First-principles data

Compound  Symmetry  Case  Functional  E_vac − E_F [eV]
tetragonal ZrCo2Si2 (103)  I4/mmm, tetragonal  no spin  DFT (PBEsol)  4.58
tetragonal V5Ge3 (321)  I4/mcm, tetragonal  -  r2SCAN+rVV10  4.28
orthorhombic CaRhBi (201)  Pnma, orthorhombic  -  DFT (PBEsol)  3.39
PrPdIn5  P4/mmm  (112) surface  r2SCAN meta-GGA  4.04
tetragonal WCr2 (110)  I4/mmm, tetragonal  -  r2SCAN meta-GGA  4.78
hexagonal BaPt (10-12)  P63/mmc, hexagonal  -  r2SCAN meta-GGA  2.40
tetragonal Ta3Os2 (112)  I4/mmm, tetragonal  -  r2SCAN meta-GGA  4.13
cubic TaOs3 (110)  Pm-3m, cubic  -  r2SCAN meta-GGA  4.46